Calculated properties

r2SCAN+U predicts that CsCuMo3O10 (space group Pna21) has a computed least direct gap of 1.00 eV.